Simulation summary

diffusion of the interstitial F along the Σ5 (310)[001] symmetric tilt grain boundary in CsCl-type RuAl; RPBE (remark: not checked against measurements); segregation energy from the same defect in bulk RuAl (negative if bound) -2.62 eV